Simulation summary

NbWS<sub>4</sub>, freestanding sheet, biaxial in-plane strain ε = +1.6% by MACE-MPA-0 (machine-learned potential) -> strain-induced change in total energy 6.565 meV per atom, avg. in-plane σ<sub>2D</sub> (tension > 0) 2.049 N/m
NaPdPSe4 (space group I4/mcm), -1.5% biaxial strain in the (100) plane, other dimensions held by PET-OMAD-S (machine-learned potential) -> strain-induced change in total energy 2.725 meV per atom, average in-plane stress (σ<sub>xx</sub> + σ<sub>yy</sub>)/2 (tensile > 0) -1.192 GPa